With ωB97M-V//ωB97X-D3(BJ), we obtain for gaseous BH(PH3) (name: hydrido(phosphine)boron) a contribution of boron 2p atomic orbitals to the molecular orbital holding the excess electron in the relaxed anion of 51 %, a contribution of boron 2s atomic orbitals to the molecular orbital holding the excess electron in the relaxed anion of 21 %, a contribution of hydrogen 1s atomic orbitals to the molecular orbital holding the excess electron in the relaxed anion of 13 %, a contribution of phosphorus 3p atomic orbitals to the molecular orbital holding the excess electron in the relaxed anion of 5 %, a proportion of the additional electron's orbital in the relaxed negative ion not described by the free atoms' occupied shells of 8 % and an rms radius of the anion orbital holding the extra electron after geometry relaxation of 2.0 angstrom. With PBEsol on rescaled r2SCAN geometries, we obtain for a free-standing 1.13 nm thick (110) film of CuAl2 in I4/mcm (11 atomic layers, both faces Al-terminated and cut 0.77 Å above the next Cu layer, 300 K, current along [1-1-1]) (remark: not checked against measurements) a width-normalized ballistic conductance at ΔEF = -0.2 eV of 14.1 G₀/nm, a width-normalized ballistic conductance at ΔEF = -0.1 eV of 13.4 G₀/nm, a width-normalized ballistic conductance at ΔEF = +0.1 eV of 13.6 G₀/nm and a width-normalized ballistic conductance at ΔEF = +0.2 eV of 13.7 G₀/nm. Calculations on a surface Ta atom (bonded to H and 4 N, and to Si of the adsorbate; 0.5 Å below the adsorbate-free surface's top heavy atom; one of 2 alike) beside reacted trisilylamine (split into SiH2 (on N and Ta), 3 × H (on Ta) and H4NSi2 (on N and Ta)) on bare cubic TaN(100), distorted (coverage 0.65 per nm²) with RPBE ΔSCF on r2SCAN+rVV10 geometries (remark: its lab check passed, but had no case like this; the thin slab distorts; the surface is metastable, as it has a lower form; the slab is probably too thin, so it may be 0.4 eV off; other products may be lower) yield a Ta 4f7/2 core-level shift with respect to the substrate line of -0.80 eV. Calculations on an isolated neutral Sc–As atom pair (energies in the center-of-mass system, collision at zero impact parameter, lowest state found) with scalar-relativistic LDA (remark: not checked against measurements) yield a distance of closest approach at 1000 eV of 0.532 angstrom and a distance of closest approach at 3000 eV of 0.3673 angstrom. With HSE06 (partly with r2SCAN force constants) + T-matrix and Boltzmann transport, we obtain for Pt on In's site in bixbyite In2O3 in Ia-3 (S6-symmetric In site, charge +1, no free-carrier scattering, 1e20 defects/cm³) (remark: the same calculation in r2SCAN missed its lab check on dopants that give free carriers) an average defect scattering rate of 0.5 THz phonons from mass contrast alone of 0.0074 ns⁻¹, an average defect scattering rate of 1 THz phonons from mass contrast alone of 0.13 ns⁻¹, an average defect scattering rate of 1.5 THz phonons from mass contrast alone of 0.87 ns⁻¹, an average defect scattering rate of 2 THz phonons from mass contrast alone of 4.8 ns⁻¹, an average defect scattering rate of 3 THz phonons from mass contrast alone of 36 ns⁻¹ and an average defect scattering rate of 4 THz phonons from mass contrast alone of 26 ns⁻¹. Calculations on the etch step (*Ge)(*GeH)(*Si)Si(OH) + H2O(g) + H2O(g) → (*Ge)(*GeH)Si(OH)2 + *SiH + H2O(g) (H2O breaking the Si-Si back bond, with a second H2O as the proton's relay) on Si0.5Ge0.5(100) with Si–OH and Ge–H on every dimer, alternating between the two sides of the row (initial coordination shell of Si: O at 1.66 Å, Si at 2.36 Å, two Ge at 2.40 and 2.47 Å, rupture of the 2.36 Å bond, supercell area 1.22 nm²) with transition-state theory on rev-vdW-DF2//r2SCAN+rVV10 (remark: r2SCAN+rVV10 missed its lab check on barriers; one random arrangement of the alloy) yield a decadic logarithm of the barrier-crossing rate constant in s⁻¹ from the adsorbed state at 25 °C of -14.7, a decadic logarithm of the barrier-crossing rate constant in s⁻¹ from the adsorbed state at 250 °C of -3.8 and a decadic logarithm of the barrier-crossing rate constant in s⁻¹ from the adsorbed state at 600 °C of 2.1. Calculations on Ti on Hf's site in monoclinic HfO2 in P21/c (neutral, 1e20 defects/cm³) with PBEsol (partly with r2SCAN force constants) + T-matrix and Boltzmann transport (remark: the same calculation in r2SCAN missed its lab check; the host's anharmonic force constants fit less well than usual) yield an average inverse relaxation time for phonon-defect scattering at 1.5 THz of 1.0 ns⁻¹, an average inverse relaxation time for phonon-defect scattering at 2 THz of 3.0 ns⁻¹, an average inverse relaxation time for phonon-defect scattering at 3 THz of 14 ns⁻¹, an average inverse relaxation time for phonon-defect scattering at 4 THz of 33 ns⁻¹, an average inverse relaxation time for phonon-defect scattering at 6 THz of 52 ns⁻¹ and an average inverse relaxation time for phonon-defect scattering at 8 THz of 88 ns⁻¹. Calculations on an O atom (bonded to 3 Cu of the surface) of reacted HO2 (split into OH (on Cu) and O (on Cu)) on uncovered (111) face of copper (surface concentration Γ = 1.14 nm⁻²) with RPBE ΔSCF on r2SCAN+rVV10 geometries (remark: not checked against measurements; other products may be lower) yield a ΔEB(O 1s) relative to O bound to 2 H in H2O(g), with the adsorbate-free work function φ added to the Fermi-referenced EB of -6.50 eV. Calculations on aqueous-phase H2O2 oxidation of the Ge-H bond in the Ge(GeH3)2F-H cluster model of Ge (multistep oxidation in 1 M etchant with 3 extra explicit solvent waters) with B3LYP-D4/C-PCM (remark: this method missed its lab check; ωB97M-V's barriers for Ge and SiGe are far above those from measured etch rates) yield a free energy difference at 25 °C between the two points that fix the ωB97M-V barrier (upper minus lower) of 131.6 kJ/mol. Calculations on the band of the O-H stretch of hydrogen-bonded OH bonded to two Al (one mode per cell) on amorphous Al2O3 with 7.2 OH/nm² (supercell cross-section 1.1 nm²) with DFT-PBEsol (remark: one small patch, and a learned potential made the glass) yield a ⟨d⟩ of the stretching bonds of 1.004 angstrom. Calculations on an O atom (bonded to 2 Si at 1.63 to 1.64 Å with an angle of 145°; 4.1 Å from the defect's centre; 0.1 Å into the Si from the interface) at a Si dangling bond (backed by three Si) (charge +1; 1.0 Å into the Si from the interface) in a stack of HfSiO4 on (001)-oriented Si with hybrid DFT (HSE06) (remark: one small model of the interface) yield an IAO partial charge on O in the ground state of -0.89 e. Calculations on the S_{O} defect in monoclinic ZrO2 in P2_1/c (oxygen site having 3 zirconium neighbours, mean distance 2.09 Å, excess of spin-up over spin-down worth 1 μB at charge +5 and 0 μB at charge +4, charge +4 relaxed to a metastable form) with hybrid DFT (HSE06) (remark: it has rearranged away from the named sites; one charge is never the lowest (negative U); an unsure charge correction; such values missed their lab check) yield a Franck–Condon relaxation energy in charge state +5 after a vertical transition from charge state +4 of 1.08 eV, a Huang–Rhys factor for lattice relaxation after the charge-state change +4 → +5, evaluated in charge state +5 of 26, an effective vibrational quantum ħΩ at charge +5 along the generalized coordinate Q between charge states +5 and +4 of 36 meV, a Franck–Condon relaxation energy in charge state +4 after a vertical transition from charge state +5 of 1.20 eV, a Huang–Rhys factor for lattice relaxation after the charge-state change +5 → +4, evaluated in charge state +4 of 27 and an effective vibrational quantum ħΩ at charge +4 along the generalized coordinate Q between charge states +5 and +4 of 40 meV. Calculations on the P_{N} defect in beta-Si3N4 (at the N site with 3 Si neighbors (average distance 1.74 Å), spin moment 0 μB in the 0 charge state and 1 μB in the -1 charge state) with DFT (r2SCAN) (remark: one charge is never the lowest (negative U); such barriers missed their lab check, and real ones can be far lower) yield a classical barrier to hole trapping by the defect in charge state -1, from configuration-coordinate curves of 1.59 eV. With hybrid DFT (HSE06), we obtain for near-interfacial H_i defect in an a-HfO2/a-InGa3Zn2O8 stack (within amorphous InGa3Zn2O8, 0.2 Å off interface 1, attached to 1 O in charge state q = +1, to 1 Hf and 1 Zn in charge state q = -1) (remark: one site in one model; one charge is only metastable; this method missed its lab check) a (+1/-1) charge transition level above the VBM of amorphous HfO2 of 3.52 eV and an EC − Et (+1/-1, a-HfO2) of 2.03 eV. Calculations on the gas-phase reaction Ti(CF3)(NMe2)3 → Ti(CF3)(NMe2)2 + NMe2 with CCSD(T)//PBE0-D3(BJ) (remark: not checked against measurements; a species has a lower, rearranged form) yield a DH_298 (bond dissociation enthalpy) of 380.9 kJ/mol. Calculations on the ALD surface step NiCl* + H* → Ni* + HCl* on the Al/Ni-terminated NiAl(110) slab with optB88-vdW//rev-vdW-DF2 (remark: this method puts whole depositions too far uphill) yield a ΔrE for separately adsorbed species of 1.49 eV. Calculations on Al(N(CH3)2)2Cp/RhAl(110) (Al/Rh termination) with detailed balance with unit sticking on r2SCAN+rVV10//rev-vdW-DF2 (remark: the same calculation in rev-vdW-DF2 missed its lab check on binding energies; some starts fell apart, so it may be short-lived) yield a log10 k_des (s⁻¹) at 200 °C of -13.1, a log10 k_des (s⁻¹) at 300 °C of -7.0 and a log10 k_des (s⁻¹) at 400 °C of -2.7. With transition-state theory on optB88-vdW//r2SCAN+rVV10, we obtain for the reaction Ru(tmm)(CO)3 → Ru(tmm)(CO)2* + CO (Ru(tmm)(CO)3 = tricarbonyl(trimethylenemethane)ruthenium) at a full inhibitor layer of aniline (bound by aniline + OH* → C6H6N* + H2O; 2.7 per nm²) on amorphous TiO2 with 4.1 OH/nm² (1.46 nm² supercell, gas pressure 10 Pa) (remark: not checked against measurements; from a constrained structure, not a true saddle; one patch of a glass that a learned potential made; with estimated vibrations) a log10 k_fwd (k_fwd in s⁻¹, adsorbed reactant) at 250 °C of -2.6. With ωB97M-V//ωB97X-D3(BJ), we obtain for gaseous LaMe2 (name: dimethyllanthanum) a contribution of lanthanum 6s atomic orbitals to the molecular orbital holding the excess electron in the relaxed anion of 67 %, a contribution of lanthanum 5d atomic orbitals to the molecular orbital holding the excess electron in the relaxed anion of 19 %, a proportion of the additional electron's orbital in the relaxed negative ion not described by the free atoms' occupied shells of 13 % and an rms radius of the anion orbital holding the extra electron after geometry relaxation of 3.0 angstrom. Calculations on an isolated neutral Li–Mo atom pair (energies in the center-of-mass system, collision at zero impact parameter, lowest state found) with scalar-relativistic CCSD(T) (remark: not checked against measurements; less sure, as one determinant describes the pair poorly) yield a distance of closest approach at 1 eV of 1.822 angstrom and a distance of closest approach at 3 eV of 1.604 angstrom. With LAK on r2SCAN geometries, we obtain for a Zn atom (bonded to 4 O; 2.46 Å from the defect) at an O vacancy holding one H (charge +1; as H on metal; the missing O was bonded to 2 In and 2 Zn; nearest metals In at 1.9 Å, Zn at 2.5 Å, In at 2.6 Å, Zn at 3.0 Å and Zn at 3.4 Å) in a-In–Ga–Zn–O with cation ratio In:Ga:Zn = 1:1:2 (remark: such values missed their lab check; a learned potential made the glass) a ⁶⁷Zn NQCC (C_Q) of 28.0 MHz. Calculations on the etch step (*Si)SiF3 → *SiF + SiF2(g) (SiF2 leaving; once the site has reacted with 2 F2) on Si(100)-(2×1), with one F on each dimer atom (1.18 nm² cell) with ωB97M-V//r2SCAN+rVV10 with a CCSD(T) cluster correction (remark: r2SCAN+rVV10 missed its lab check on barriers) yield an Ea of 2.43 eV, an ETS − E_products(ads) of 0.26 eV and a max_(i<j) (Ej − Ei) along the reaction path, including desorption of 2.47 eV. With r2SCAN+rVV10//rev-vdW-DF2, we obtain for CNH adsorbed on the Si-terminated HfSi(210) surface (b < c < a) (remark: the same calculation in rev-vdW-DF2 missed its lab check) a ΔE_form with CH4, NH3 and H2 gases as the energy reference of 1.88 eV. With RPBE on rescaled PBEsol geometries, we obtain for an unsupported nanowire of diameter 1.26 nm with its axis along [110], made of Pt in Fm-3m (temperature 300 K, axial current flow, 23 atoms in the 1D unit cell) (remark: not checked against measurements) a ballistic conductance of 22.1 G₀, a G_ballistic/A of 1.32 ×10¹⁵ S/m², a bulk-normalized ballistic conductance per area of 0.657 and a conductivity relative to bulk at the same constant relaxation time of 0.509. Calculations on the reaction Ru(dmbd)(CO)3 → Ru(CO)3* + dmbd* (Ru(dmbd)(CO)3 = tricarbonyl(2,3-dimethylbutadiene)ruthenium) at a full inhibitor layer of butanal (bound by butanal → C4H7O* + ½ H2; 5.6 per nm²) on bare TiN(100) surface (1.78 nm² supercell, gas pressure 10 Pa) with transition-state theory on optB88-vdW//r2SCAN+rVV10 (remark: not checked against measurements; from a constrained structure, not a true saddle; the final products' energy is unknown; the inhibitors move aside, over an unknown barrier; with estimated vibrations) yield a lg(r_net / s⁻¹) per site, competing pathways excluded, T = 150 °C of -59.6, a lg(r_net / s⁻¹) per site, competing pathways excluded, T = 250 °C of -48.9 and a lg(r_net / s⁻¹) per site, competing pathways excluded, T = 350 °C of -41.6. With r2SCAN ΔSCF on r2SCAN+rVV10 geometries, we obtain for a surface Ge atom (bonded to 3 Ge, and to Mo of the adsorbate; level with the adsorbate-free surface's top heavy atom) beside the adsorbed product of the step Ge-H* + MoO2Cl2 → Ge-MoO2Cl* + HCl on germanium (100) surface in the 2×1 reconstruction with one hydrogen atom bonded to each dimer atom (surface concentration Γ = 0.78 nm⁻²) (remark: its lab check passed, but had no case like this; a 3p hole stands in for the 3d one; the product may have lower forms) a Ge 3d5/2 core-electron binding energy (CEBE) from the adsorbate-free substrate's vacuum level on a scale anchored to one measured line of 33.62 eV, a Ge 3d5/2 core-level shift with respect to the substrate line of -0.04 eV, an initial-state component of the Ge 3d5/2 binding energy shift with respect to the substrate line of -0.09 eV and a final-state component of the Ge 3d5/2 CLS (referenced to the substrate line) of 0.05 eV. With DFT (r2SCAN), we obtain for vacant O site in amorphous Ga2O3 (site-averaged, Fermi level at the conduction band minimum (n-type limit), ½O2 reference) (remark: a learned potential made the glass; not checked against measurements) a ΔEf (charge +2) of 4.76 eV and a ΔEf (charge 0) of 4.11 eV. Calculations on off-center Cl on Al's site in Al3Ni in Pnma (the 8d Al site) with DFT (r2SCAN) (remark: not checked against measurements) yield an E_f − E_f,min for Cl sites, Al-rich limit bounded by zero native defect formation energy of 1.21 eV, an E_f − E_f,min for Cl sites, Ni-rich limit bounded by zero native defect formation energy of 0.53 eV and an E_f − E_f,min for Cl sites at mid-range chemical potentials of 0.53 eV. Calculations on solid In2(CH2SiMe3)4(OiPr)2 (CH2SiMe3 has SMILES C[Si](C)(C)[CH2-]) (molecular solid crystallizing in P-1, primitive cell containing 2 formula units) with rev-vdW-DF2 yield a mass density of 1.341 g/cc. Calculations on Mo(OH)* → Mo* + OH* on the Si-terminated (110) surface of Mo3Si with r2SCAN+rVV10//rev-vdW-DF2 (remark: this method puts whole depositions too far uphill) yield a ΔrE for separately adsorbed species of 0.57 eV. Calculations on Si–Si bond cleavage in SiH(SiH3)2-SiH3 (a cluster model of silicon) via acid hydrolysis with aqueous H3O⁺ (extra explicit H2O: 3, etchant: 1 mol/L, pathway: direct, no adduct) with ωB97M-V/SMD//B3LYP-D4 (remark: this method missed its lab check; probably too high, as the hydronium must stay beside the bond) yield a relative Gibbs energy of the pre-reactive complex (25 °C, separated reactants as zero) of 33.1 kJ/mol, a ΔG(separated reactants → TS, 25 °C) for concerted Si–O formation, Si–Si cleavage and 2 H transfers of 190.3 kJ/mol and a relative Gibbs energy of the post-reaction complex (25 °C, separated reactants as zero) of -4.9 kJ/mol. Calculations on wurtzite AlN doped with 8.33% Ga on the cation sites (zero stress, single Al44Ga4N48 SQS, homogeneous polarization switching via the nonpolar h-BN-like phase) with DFT-PBEsol (remark: the same calculation in r2SCAN+rVV10 missed its lab check; real films switch at far lower fields) yield a forward intrinsic coercive field (maximum-slope estimate from the switching path) of 30.3 MV/cm and an Ec (intrinsic, max. path slope, backward) of 30.3 MV/cm.